DFT results

We ran DFT (PBEsol) on Ir substituting for Mg in MgO2 (Pa-3) (1 in 8) and found that its total magnetic moment per cell is 0.999 μ_B and its maximum spin magnetic moment on a single atom is 0.077 μ_B.
We ran mBEEF on the (1 0 0) surface plane of CaZn2GaSi (I-4m2) (slab thickness = 4.0 Å) (remark: doubtful) and found that its electronic density of states near the Fermi level (within about 0.2 eV) is 0.389 states/eV per atom.
We ran hybrid DFT (HSE06) on a neutral Cu interstitial defect in ordered ZnS0.5Se0.5 (Pmc21) (pure-element reservoirs, 32-atom supercell) (remark: doubtful: it includes the strain energy of another functional's geometry) and found that its formation energy E_f is 3.1 eV.
We ran r2SCAN+rVV10 on LiInW2O8 (C2/c) and found that its calculated largest E_g near the Fermi energy is 3.574 eV and its calculated energy separation between the highest filled and lowest empty states is 3.574 eV.
When Sc3GeN (P4/mbm) is calculated with r2SCAN-L, the electronic density of states near the Fermi level (within about 0.2 eV) is 0.854 states/eV per atom.
We ran HSE06+D3 on a sheet of PbZnTe2 (R3m) (1 layer) and found that its average nearest-neighbour interatomic distance is 2.777 Å, its thickness between the outermost atoms is 5.186 Å and its lattice parameter a is 4.339 Å.
We ran hybrid DFT (HSE06) on the (11-20) surface plane of Nb4V2Mo3 (P-3m1) (slab thickness = 9.0 Å) (remark: doubtful) and found that its electronic density of states near the Fermi level (within about 0.2 eV) is 0.811 states/eV per atom.
When cubic double perovskite Cs2KInCl6 is calculated with mTASK, the calculated energy band gap is 5.8 eV.